When tetragonal Zr4RhMn in I422, #97 is calculated with PET-OMat-S (machine-learned potential) (remark: without LO-TO splitting), the highest optical phonon frequency at Γ is 216 cm⁻¹.

When rhombohedral NbSi4C5 in R3m, #160 is calculated with MACE-MPA-0 (machine-learned potential) (remark: without LO-TO splitting), the highest optical phonon frequency at Γ is 831 cm⁻¹.